post-reaction complex for the gas-phase ligand metathesis BBr2CH3 + Al(CH3)3 → BBr(CH3)2 + Al(CH3)2Br, singlet; ωB97X-D3(BJ); scissile B–Br bond distance: 2.19 Å; B–Br Mayer BO (bond cleaved in the reaction): 0.69; scissile Al–C bond distance: 3.92 Å; Al–C Mayer BO (bond cleaved in the reaction): 0.00; d(B–C) for the bond formed by the reaction: 1.57 Å; B–C Mayer BO (bond made in the reaction): 1.30
intermediate in the gas-phase exchange of ligands between NbBr5 and BCl3 to give NbBr4Cl and BBrCl2, singlet, with both the old and the new bonds; ωB97X-D3(BJ); d(B–Br) for the bond formed by the reaction: 2.13 Å; B–Br Mayer BO (bond made in the reaction): 0.75